First-principles data

We ran HSE06 on NaScCuAgCl$_{6}$ in R3 (remark: doubtful: the cell and its end members may not have kept one structure) and found that its ΔE$_{mix}$ vs. R3 NaScAg$_{2}$Cl$_{6}$ and R3 NaScCu$_{2}$Cl$_{6}$ is 7.674 meV/atom.